Computed values

formula  space group  method  remark  heat of formation [eV per atom]
CaPb₄S₅  #71  LAK  doubtful: it includes the strain energy of another functional's geometry  -1.10